{"formula": "reactant-side complex (gas-phase ligand exchange, HfH2I2 + BH3 → HfH3I + BH2I)", "case": "total electron spin 0", "xc": "ωB97X-D3(BJ)", "B-I distance (bond that the reaction forms) [Å]": 4.19, "B-I Mayer bond order (bond that the reaction forms)": 0.00}